First-principles data

optB86b-vdW predicts that galena (PbS) (-1.5% (001) biaxial strain) has a strain energy Es of 6.416 meV per atom and a mean in-plane stress σ∥ (positive = tensile) of -2.575 GPa. PET-MAD-S 1.6 (machine-learned potential) predicts that Sc2InN3 (P-3m1) (+1.2% (0001) biaxial strain) has a strain energy Es of 4.672 meV per atom and a mean in-plane stress σ∥ (positive = tensile) of 5.223 GPa. SevenNet-l3i5 (machine-learned potential) gives L10 PtZn (P4/mmm) (+1% biaxial strain in the (001) plane) a strain energy Es of 1.691 meV per atom and a mean in-plane stress σ∥ (positive = tensile) of 1.815 GPa. PBE+D3(BJ) predicts that MoSSe (P-6m2) (-0.8% biaxial strain in the (0001) plane) has a strain energy Es of 2.042 meV per atom and a mean in-plane stress σ∥ (positive = tensile) of -2.070 GPa. rev-vdW-DF2 gives TiPtS2Se2 (P-3m1) (+3% (0001) biaxial strain) a strain energy Es of 15.63 meV per atom and a mean in-plane stress σ∥ (positive = tensile) of 4.094 GPa. MACE-MPA-0 (machine-learned potential) gives HfZr5Au2Ag (Fmm2) (+1.5% (001) biaxial strain) a strain energy Es of 1.944 meV per atom and a mean in-plane stress σ∥ (positive = tensile) of 0.961 GPa. SevenNet-l3i5 (machine-learned potential) gives RuCo5 (Amm2) (+3% biaxial strain in (100), no Poisson relaxation) a strain energy Es of 26.52 meV per atom and a mean in-plane stress σ∥ (positive = tensile) of 11.45 GPa. PET-OMat-S (machine-learned potential) gives ZrTaNbVC4 (R3m) (+1% biaxial strain in the (0001) plane) a strain energy Es of 3.474 meV per atom and a mean in-plane stress σ∥ (positive = tensile) of 4.917 GPa. PET-MAD-S 1.6 (machine-learned potential) gives Hf6C5 (C2/m) (+2.4% biaxial strain in (001), no Poisson relaxation) a strain energy Es of 21.01 meV per atom and a mean in-plane stress σ∥ (positive = tensile) of 9.800 GPa. PET-OMat-S (machine-learned potential) gives Ba2CuWO6 (Fm-3m) (+2.4% [110]/[001] shear strain) a strain energy Es of 1.913 meV per atom and a shear stress component of 1.836 GPa. GFN1-xTB (tight binding) gives MgCdGa4O8 (F-43m) (+2% uniaxial strain along [110], other dimensions held) a strain energy Es of 2.021 meV per atom and a stress along the uniaxial loading direction (positive for tension) of 2.747 GPa. PBE gives wurtzite GaAs (P63mc) (+2.4% strain applied along the [11-20] axis) a strain energy Es of 4.222 meV per atom and a stress along the uniaxial loading direction (positive for tension) of 2.288 GPa.